We ran r2SCAN shifted to the HSE06 gap on Na2UF8 [I4/mmm] and found that its onset of direct absorption at 1 per μm is 4.82 eV, its calculated onset above band gap is 0.16 eV, its onset of direct absorption at 10 per μm is 5.06 eV, its direct absorption at 589 nm is 0.00 per μm and its efficiency of an ideal solar cell 0.5 μm thick by direct absorption is 0.0 %. When MgCr2O(PO4)2 [Pnma] is calculated with r2SCAN+U, the energy above hull is 40 meV/atom and the density is 3.60 g/cm³. When ZnNiPuO6 [C2/c] is calculated with r2SCAN+U, the distance to the next valence band of its spin is 0.00 eV. We ran r2SCAN+U+rVV10 on NH4Ni(HCO2)Cl2 [C2/c] and found that its electron mass (at 3° from c) is 2.6 m_e and its electron mass (at 3° from the normal to the bc plane) is 6.7 m_e.